DFT results

According to DFT (LDA), boron replacing tellurium (site 3 of 3) in α-arsenic telluride in No. 12 (1 in every 18 substituted) (remark: doubtful: it includes the strain energy of another functional's geometry) has a ΔE_sub of 2.87 eV.
At the HSE06+D3(BJ) level, germanium replacing tin (site 2 of 2) in Ti₂Sn₃Se₁₀ in No. 2 (1 in every 6 substituted) (remark: doubtful: it includes the strain energy of another functional's geometry) shows a ΔE_sub of 0.82 eV.
At the DFT (r2SCAN) level, yttrium replacing palladium in PdCoO₂ delafossite (1 in every 7 substituted) shows a ΔE_sub of -3.99 eV.
At the DFT-PBEsol level, Nb substituting for Hf in HfTiInAl in P4mm (1 in 8) shows a ΔE_sub of 0.18 eV.
At the PET-MAD-S 1.6 (machine-learned potential) level, As substituting for Ru in hcp Ru in P63/mmc (1 in 36) shows a ΔE_sub of 0.22 eV.
At the DFT (r2SCAN) level, sulfur replacing arsenic (site 2 of 2) in In₅P₂As₃ in No. 22 (1 in every 9 substituted) shows a ΔE_sub of 0.22 eV.
According to vdW-DF-cx, strontium replacing barium in BaPtAuAs₂ in No. 67 (1 in every 6 substituted) (remark: doubtful: it includes the strain energy of another functional's geometry) has a ΔE_sub of 0.28 eV.
According to vdW-DF-C09, tantalum replacing zirconium (8-fold site) in Zr₄MnRh₃ in No. 123 (1 in every 16 substituted) (remark: doubtful: it includes the strain energy of another functional's geometry) has a ΔE_sub of 1.11 eV.
According to DFT-PBEsol, arsenic replacing sulfur in Hg₅S₂Te₃ in No. 119 (1 in every 10 substituted) (remark: doubtful: it relaxed to a cell whose proportions differ from the given one's by over 8%) has a ΔE_sub of 0.89 eV.
At the MACE-MPA-0 (machine-learned potential) level, I substituting for Te (site 1 of 3) in a sheet of Ta2Te3 (1 in 18) shows a ΔE_sub of 0.49 eV.
At the hybrid DFT (HSE06) level, Hf substituting for Zr in ZrPt5Sb in P4/mmm (1 in 4) shows a ΔE_sub of -0.11 eV.
According to DFT (r2SCAN), W substituting for Zr (12-fold site) in Zr3Cu4Si4 in C2/m (1 in 9) has a ΔE_sub of 2.84 eV.
According to DFT (r2SCAN), carbon replacing nitrogen in ZnAlNO in No. 29 (1 in every 8 substituted) has a ΔE_sub of 4.62 eV.
At the DFT-PBEsol level, vanadium replacing titanium in TiNb₂Cu in No. 99 (1 in every 8 substituted) shows a ΔE_sub of 0.42 eV.
According to hybrid DFT (HSE06), Ge substituting for Sn in Y3RhPd2Sn3 in P31m (1 in 9) has a ΔE_sub of 0.19 eV.
According to hybrid DFT (HSE06), arsenic replacing antimony (5-fold site) in a sheet of InSb₂S₄F (1 in every 8 substituted) has a ΔE_sub of 0.22 eV.
According to PET-OMat-S (machine-learned potential), selenium replacing sulfur (site 4 of 5) in ZrMo₃S₅Te₃ in No. 156 (1 in every 20 substituted) (remark: doubtful: it includes the strain energy of another functional's geometry) has a ΔE_sub of 0.49 eV.
According to DFT (LDA), sulfur replacing oxygen (site 3 of 4) in BaGa₄O₇ in No. 15 (1 in every 14 substituted) (remark: doubtful: it includes the strain energy of another functional's geometry) has a ΔE_sub of 2.52 eV.
According to DFT-PBEsol, a substitutional palladium dopant in α-tin in No. 227 (1 in every 32 substituted) (remark: doubtful) has a ΔE_sub of 0.63 eV.
According to DFT (r2SCAN), antimony replacing germanium in Zr₂TiGeO₈ in No. 82 (1 in every 4 substituted) (remark: doubtful) has a ΔE_sub of 3.21 eV.
At the MACE-MPA-0 (machine-learned potential) level, selenium replacing bromine in a sheet of CdMn₂Br₆ (1 in every 24 substituted) shows a ΔE_sub of 0.98 eV.
At the hybrid DFT (HSE06) level, aluminum replacing cadmium (site 1 of 5) in Cd₅HgS₃Se₃ in No. 156 (1 in every 15 substituted) (remark: doubtful: it includes the strain energy of another functional's geometry) shows a ΔE_sub of 0.24 eV.
According to DFT (r2SCAN), gold replacing nickel in Nb₅Ni₄P₄ in No. 2 (1 in every 8 substituted) has a ΔE_sub of 2.10 eV.
According to r2SCAN+rVV10, lead replacing molybdenum in TaMo₂ in No. 139 (1 in every 18 substituted) (remark: doubtful) has a ΔE_sub of 2.99 eV.
At the r2SCAN+rVV10 level, Sb substituting for Ta in Ba3LaTa2O9 in P-3m1 (1 in 6) shows a ΔE_sub of 3.08 eV.
According to rev-vdW-DF2, antimony replacing silver in delafossite silver indium oxide in No. 166 (1 in every 7 substituted) (remark: doubtful: it includes the strain energy of another functional's geometry) has a ΔE_sub of 0.29 eV.
According to DFT (r2SCAN), strontium replacing niobium in monoclinic indium niobate (1 in every 4 substituted) has a ΔE_sub of 8.60 eV.
According to DFT (r2SCAN), rhodium replacing gallium in digallium pentatelluride in No. 87 (1 in every 8 substituted) has a ΔE_sub of 1.43 eV.
According to hybrid DFT (HSE06), Hf substituting for Zr in ZrTa3Nb4 in P4/mmm (1 in 4) (remark: doubtful: it includes the strain energy of another functional's geometry) has a ΔE_sub of -0.07 eV.
At the DFT (LDA) level, tellurium replacing sulfur (6-fold site) in Nb₃S₄ in No. 176 (1 in every 16 substituted) (remark: doubtful: it includes the strain energy of another functional's geometry) shows a ΔE_sub of 3.07 eV.
According to MACE-MPA-0 (machine-learned potential), silicon replacing carbon in cadmium oxalate in No. 14 (1 in every 8 substituted) has a ΔE_sub of -1.19 eV.
According to DFT (r2SCAN), In substituting for Ti (7-fold site) in Ti3B4 in C2/m (1 in 15) has a ΔE_sub of 3.69 eV.